Calculated properties

Q: What does PBE give for orthorhombic Sr3CaSe4 (space group Cmmm, #65)?
A: The B0 is 43 GPa.